{"compound": "rhombohedral B₄PAsSb₂", "space_group": "R3m", "system": "(112̄0)-oriented surface, 3.5 Å thin film", "method": "LDA", "electron affinity [eV]": 4.18}
{"compound": "monoclinic Mn₂Sn₃O₈", "space_group": "C2/m", "system": "(110)-oriented surface, 10.5 Å thin film", "method": "HSE06", "electron affinity [eV]": 4.71}
{"compound": "hexagonal FrMnBr₃", "space_group": "P6₃/mmc", "system": "(101̄0)-oriented surface, 19.8 Å thin film", "method": "r2SCAN", "remark": "not the ground state", "electron affinity [eV]": 2.64}
{"compound": "WMoSSe₃", "system": "2D sheet", "method": "r2SCAN", "remark": "doubtful", "electron affinity [eV]": 4.10}
{"compound": "orthorhombic InGa₂Sb₃", "space_group": "Cmc2₁", "system": "(110)-oriented surface, 8.6 Å thin film", "method": "TASK", "electron affinity [eV]": 3.27}
{"compound": "rhombohedral CaZnAsCl", "space_group": "R3̄m", "system": "2D sheet, 2-layer slab", "method": "LDA", "electron affinity [eV]": 3.82}
{"compound": "tetragonal Rb₂PdH₄", "space_group": "I4/mmm", "system": "(100)-oriented surface, 9.0 Å thin film", "method": "r2SCAN+rVV10", "electron affinity [eV]": 1.86}
{"compound": "orthorhombic MgCd₂S₃", "space_group": "Cmc2₁", "system": "(010)-oriented surface, 7.1 Å thin film", "method": "HSE12s", "electron affinity [eV]": 3.66}
{"compound": "Sr2La2O5", "space_group": "Cmce", "system": "(001) surface, 13.6 Å film", "method": "PBEsol", "electron affinity [eV]": 1.30}
{"compound": "Sc2InN3", "space_group": "C2/c", "system": "(010) surface, 9.6 Å film", "method": "GAM", "electron affinity [eV]": 3.60}
{"compound": "SrCa2O3", "space_group": "P-3m1", "system": "(10-10) surface, 12.0 Å film", "method": "HLE17", "electron affinity [eV]": 2.46}
{"compound": "AgZn2AlSe4", "space_group": "I-42m", "system": "(100) surface, 14.4 Å film", "method": "HISS", "electron affinity [eV]": 4.48}
{"compound": "monoclinic Si", "space_group": "P2₁/m", "system": "(001)-oriented surface, H-terminated 15.7 Å slab", "method": "revTPSS", "electron affinity [eV]": 3.98}
{"compound": "K2CuCoH6", "space_group": "P-3m1", "system": "(11-20) surface, 5.6 Å film", "method": "HLE17", "electron affinity [eV]": 1.95}
{"compound": "Cs₂LaAgI₆", "system": "(101̄0)-oriented film, around 7 Å in thickness", "method": "SG4", "electron affinity [eV]": 2.24}
{"compound": "orthorhombic ordered PbSe₀.₄Te₀.₆", "space_group": "Immm", "system": "(100)-oriented surface, 4.4 Å thin film", "method": "r2SCAN+rVV10", "remark": "doubtful: the cells may differ in a second way, such as a distortion that only some of them made, so their differences needn't come from the stated change", "electron affinity [eV]": 3.43}
{"compound": "CaTlBr3", "space_group": "P21/m", "system": "sheet, 1 layer", "method": "LDA", "electron affinity [eV]": 2.94}
{"compound": "monoclinic Al₃PAs₂", "space_group": "C2", "system": "(100)-oriented surface, 11.9 Å thin film", "method": "HSE06", "electron affinity [eV]": 4.21}
{"compound": "orthorhombic In₄AlP₄Sb", "space_group": "Imm2", "system": "(100)-oriented surface, 8.4 Å thin film", "method": "LDA", "electron affinity [eV]": 4.16}
{"compound": "RbAg₂Cl₃", "system": "(010)-oriented film, ca. 8 Å thick, in the ordered crystal's own setting, outermost Ag sites occupied by Na", "method": "PBEsol", "electron affinity [eV]": 2.48}
{"compound": "Li4OBr2", "space_group": "I4/mmm", "system": "(100) surface, 3.9 Å film", "method": "WC", "electron affinity [eV]": 1.81}
{"compound": "tetragonal ordered Ge₀.₂₅Si₀.₇₅", "space_group": "I4̄2d", "system": "(110)-oriented surface, H-terminated 7.8 Å slab", "method": "HSE06", "electron affinity [eV]": 3.21}
{"compound": "ordered GaSe₀.₅S₀.₅", "system": "2D sheet", "method": "PBEsol", "electron affinity [eV]": 3.73}
{"compound": "Sc5AlN6", "space_group": "Cmmm", "system": "(010) surface, 6.6 Å film", "method": "PBEsol", "electron affinity [eV]": 2.83}
{"compound": "Cs2MgSnTe4", "space_group": "I-42m", "system": "(100) surface, 9.0 Å film", "method": "HSE06", "electron affinity [eV]": 3.47}
{"compound": "trigonal RbMgCrF₆", "space_group": "P312", "system": "(112̄0)-oriented surface, 7.8 Å thin film", "method": "PBEsol", "electron affinity [eV]": 4.59}
{"compound": "monoclinic BiTe₂", "space_group": "C2/m", "system": "2D sheet, 2-layer slab", "method": "HSE06+D3(BJ)", "electron affinity [eV]": 3.75}
{"compound": "trigonal InAl₂PSb₂", "space_group": "P3m1", "system": "(112̄0)-oriented surface, 6.4 Å thin film", "method": "MS-B86bl", "electron affinity [eV]": 4.62}
{"compound": "KAuCl2", "space_group": "C2/m", "system": "(100) surface, 4.1 Å film", "method": "HSE06", "electron affinity [eV]": 1.81}
{"compound": "orthorhombic GaAl₄PSb₄", "space_group": "Imm2", "system": "(100)-oriented surface, 8.5 Å thin film", "method": "WC", "electron affinity [eV]": 3.99}
{"compound": "Cs2NaScH6", "system": "(110) film, about 9 Å thick", "method": "PBEsol", "electron affinity [eV]": 2.48}
{"compound": "monoclinic MgSbSe₂I", "space_group": "C2/m", "system": "(010)-oriented surface, 6.1 Å thin film", "method": "PBEsol", "electron affinity [eV]": 4.49}